{"compound": "wurtzite GaN", "space_group": "P63mc", "system": "Ca on Ga's site next to P on N's site, charge 0, spin 1/2, about C3v symmetry, nucleus: Ca with 4 N at 2.18 to 2.58 Å and 1 P at 2.61 Å, part of the defect, 2.61 Å from the atom with the most spin", "method": "HSE06", "remark": "the isotropic part lacks core polarization", "principal ⁴³Ca hyperfine value (smallest in size) [MHz]": -16.2, "principal ⁴³Ca hyperfine value (middle in size) [MHz]": -16.2, "principal ⁴³Ca hyperfine value (largest in size) [MHz]": -33.4}